DFT results

Within r2SCAN+U, Li3Co2O5 (P-1) is found to have a magnetic moment per atom of 0.00 Bohr magnetons per atom.